Simulation summary

## yttrium orthoaluminate (YAlO₃) [Cm, #8]
GGA-PBEsol results
average distance from the Y site to the atoms in its nearest-neighbour shell: 2.246 angstrom